Computed values

When a 2D form of SrSbSe₂Cl is calculated with DFT (PBE), the IP is 5.36 eV.
When a 2D form of NiBi₂S₂Te₂ is calculated with DFT (PBE) (remark: doubtful), the IP is 4.59 eV.
When a 2D form of BiSbSeTe₂ (+3% in-plane uniaxial strain perpendicular to the shortest lattice vector) is calculated with DFT (PBEsol), the IP is 5.17 eV.
When a 2D form of InSbSeTe₂ (ε_biax = +1% in plane) is calculated with DFT (PBE) (remark: doubtful), the IP is 5.44 eV.
We ran DFT (LDA) on a 2D form of Sc₂Se₂Te (remark: doubtful) and found that its IP is 5.61 eV.
We ran DFT (PBEsol) on a sheet of WSSe (remark: doubtful) and found that its IP is 5.79 eV.
We ran r2SCAN+D3(BJ) on a 2D form of Mg₂SnSe₆S (remark: doubtful) and found that its IP is 6.47 eV.
When a sheet of GaSbSe3 is calculated with DFT (PBE) (remark: doubtful), the IP is 4.71 eV.
We ran WC on a sheet of Ge2Bi2S5 and found that its IP is 5.83 eV.
When a 2D form of BiSbGa₂Te₆ (ε_biax = +1.5% in plane) is calculated with DFT (LDA) (remark: doubtful), the IP is 5.05 eV.
When a 2D form of Pt₂SSe₃ is calculated with DFT (PBEsol) (remark: doubtful), the IP is 5.70 eV.
We ran DFT (r2SCAN) on a 2D form of WMoS₄ and found that its IP is 6.01 eV.
We ran DFT (LDA) on a 2D form of indium(II) sulfide (InS) (using the InSe cell parameters) and found that its IP is 5.85 eV.
When a 2D form of Sn₂SeTe is calculated with DFT (PBE), the IP is 3.97 eV.
We ran hybrid DFT (HSE06) on a 2D form of W₂Mo₂S₇Se (remark: doubtful) and found that its IP is 6.05 eV.
When a 2D form of In₂ClBr (ε_biax = +1% in plane) is calculated with DFT (PBEsol) (remark: doubtful), the IP is 4.90 eV.
We ran DFT (LDA) on a 2D form of germanium(II) selenide (GeSe) (ε_biax = +1% in plane) and found that its IP is 4.55 eV.
We ran DFT (LDA) on a sheet of SnBiGaSe4 (remark: doubtful) and found that its IP is 5.50 eV.
We ran DFT (r2SCAN) on a sheet of ZrNCl (+1.2% biaxial strain in its plane) and found that its IP is 6.80 eV.
We ran MS2 on a sheet of TlGaSSe (remark: doubtful) and found that its IP is 5.49 eV.
When a 2D form of Ga₆TeS₂Se₃ is calculated with HSE06@PBE (remark: doubtful), the IP is 6.23 eV.
When a 2D form of gallium monotelluride (GaTe) is calculated with DFT (LDA), the IP is 5.46 eV.
We ran DFT (PBE) on a 2D form of WSeTe (ε_biax = +2.4% in plane) (remark: doubtful) and found that its IP is 5.32 eV.
We ran DFT (PBEsol) on a sheet of Hf2Zr2S3Se5 and found that its IP is 5.70 eV.
We ran DFT (LDA) on a 2D form of tin(II) oxide (SnO) and found that its IP is 5.66 eV.
We ran DFT (r2SCAN) on a 2D form of SnCdSe₂ (uniaxial strain εxx = +3%, x ∥ shortest lattice vector) (remark: doubtful) and found that its IP is 5.68 eV.
When a 2D form of stannous sulfide (SnS) (ε_biax = -1.5% in plane) is calculated with HSE06@PBE, the IP is 4.82 eV.
When a sheet of SnCl2 is calculated with DFT (PBE), the IP is 6.78 eV.
We ran DFT (PBE) on a sheet of GeS and found that its IP is 4.56 eV.
We ran HSE06@PBE on a 2D form of Ba₃SnO₄ (uniaxial strain εxx = +2%, x ∥ shortest lattice vector) (remark: doubtful) and found that its IP is 4.22 eV.
When a sheet of GaSe (+2.4% biaxial strain in its plane) is calculated with DFT (r2SCAN), the IP is 5.95 eV.
When a 2D form of BiAsN₂F₂ is calculated with r2SCAN+rVV10, the IP is 6.23 eV.